{"formula": "Rb4CaCdSn2", "sg": "C2/m, #12", "xc": "r2SCAN meta-GGA", "energy of mixing from Rb2CdSn and Rb2CaSn in the Cmcm structure [meV/atom]": -23.23}